DFT results

We ran LAK on r2SCAN geometries on an O atom (bonded to 2 In, 1 Ga and 1 Zn; to 2 In and 1 Ga without the defect; 3.35 Å from the defect) at interstitial H (charge +1; as a hydroxyl; nearest metals Zn at 2.4 Å, Zn at 2.5 Å, In at 2.7 Å, Ga at 2.7 Å and Zn at 2.8 Å) in a-InGaZnO₄ model prepared by cooling at 3 K/ps (remark: such values missed their lab check; a learned potential made the glass; includes a lasting rearrangement of the glass) and found that its nuclear quadrupole coupling constant C_Q of ¹⁷O is -2.57 MHz.